Computed values

Formula & Space group & Case & Theory & Remark & Result \\
\hline
wurtzite GaN & P63mc & Co on Ga's site, charge -1, 3 unpaired electrons, no free-carrier scattering, 1e20 defects/cm³, averaged over directions & PBEsol (partly with r2SCAN force constants) + T-matrix and Boltzmann transport & the same calculation in r2SCAN missed its lab check on dopants that give free carriers; the defect's scattering is probably a little low; leaves out scattering by the defect's spin or reorientation & phonon thermal conductivity degradation (T = 300 K) 24 %; 300 K thermal resistivity rise due to defects 1.4 m K/kW \\
H-atom loss on electron ionization of gaseous Mo(O)HCl (products: MoOCl⁺ + H + 2 e⁻) & - & - & ωB97M-V//ωB97X-D3(BJ) & not checked against measurements & 0 K thermochemical limit for the reaction 11.20 eV \\